Simulation summary

Compound  Space group  Case  Method  Result
Ta2VWC2  P3m1, trigonal  -  optB88-vdW  electronic density of states near the Fermi level (within about 0.2 eV) 0.410 states/eV per atom
hcp Ru  P63/mmc  at 9 GPa  r2SCAN meta-GGA  electronic density of states near the Fermi level (within about 0.2 eV) 0.724 states/eV per atom; average band velocity magnitude at E_F 7.388 10⁵ m/s